Computed values

| compound | space group | theory | result |
|---|---|---|---|
| TlSc(SeO4)2 | C2/m | r2SCAN with spin–orbit coupling | valence spin splitting 0.00 meV; valence spin splitting coefficient α 0.00 eV Å; conduction spin splitting 0.00 meV; conduction spin splitting coefficient α 0.00 eV Å |
| Ti$_8$Al$_3$ | No. 12 | r²SCAN | mean Bader basin volume (Ti) 14.9 Å³; mean Bader basin volume (Al) 21.6 Å³ |